First-principles data

formula & space group & theory & calculated Eg^dir [eV] & calculated SOC-corrected band gap [eV] & density ρ [g/cm^3] & E_compound − E_competing phases [meV/atom] \\
\hline
C3 La2 N6 & #167 & HSE06 & 5.00 & 4.94 & 3.11 & 21 \\